optB88-vdW predicts that trigonal TaSnSe₄ (P3̄m1) has a density of electronic states g(E) within roughly 0.4 eV on either side of the Fermi level of 0.322 states/eV per atom.

r2SCAN predicts that a lead dopant on an indium site (PbIn) (next to 4 Sb) in trigonal In₃PSb₂ (P3m1) (sublattice concentration 1/12) has a density of electronic states g(E) within roughly 0.4 eV on either side of the Fermi level of 0.122 states/eV per atom.